Calculated properties

According to r²SCAN+rVV10, AlMeCl2 adsorbed on a free monolayer of MoS2 (0.72 intact molecules per nm²) has a surface preparation energy (distortion to the adsorption geometry) of 0.02 eV, an E_def(adsorbate) of 0.22 eV, an adsorbate-slab interaction energy, excluding deformation energies of -0.88 eV and a non-local dispersion part of the adsorption energy of -0.35 eV.
According to DD-PBE0 on HSE06 geometries, a N dopant on an O site adjacent to a B dopant on a Si site (NO–BSi) in alpha-quartz silica (charge 0, spin 1, about C1 symmetry, nucleus: O with 1 B at 1.43 Å and 1 Si at 1.61 Å, 2.34 Å from the atom with the most spin) (remark: the ground state is unsure; HSE06, which gave the structure, may spread the hole too far) has a ¹⁷O Fermi contact term of -15.9 MHz, an axial component of the ¹⁷O hyperfine tensor, (A∥ − A_iso)/2 of -7.09 MHz, a ¹⁷O CQ of -6.17 MHz and a net spin within the atom's Voronoi cell of 0.081 electrons.